Calculated properties

r²SCAN+D3(BJ)-ATM gives SrCuInSe3 [P21/m] a formation energy of -1.12 eV per atom.